DFT results

With DFT (PBEsol), we obtain for hexagonal Y$_{5}$Sb$_{3}$ in P6$_{3}$/mcm a bulk modulus of 73 GPa.
Calculations on tetragonal LiTcSn$_{4}$ in I4/mcm with r2SCAN+rVV10 yield a bulk modulus of 73 GPa.